formula  symmetry  method  average Ga-site bond length (4 nearest neighbors) [Å]
monoclinic La<sub>4</sub>CuGaO<sub>8</sub>  C2/m  PBEsol  1.909
monoclinic GaAl<sub>2</sub>PAs<sub>2</sub>  Cm  PBEsol  2.427
monoclinic Ga<sub>4</sub>AsSb<sub>2</sub>P  Pm  r2SCAN  2.538
monoclinic Ga<sub>3</sub>Se<sub>2</sub>S  Cm  PBE+D3(BJ)  2.435
monoclinic ScIn<sub>3</sub>Ga<sub>2</sub>N<sub>6</sub>  Cm  PBEsol  1.993
monoclinic Ga<sub>7</sub>AlN<sub>8</sub>  Cm  r2SCAN  1.947
monoclinic Ga<sub>8</sub>Se<sub>7</sub>S  Pm  r2SCAN+D3(BJ)  2.438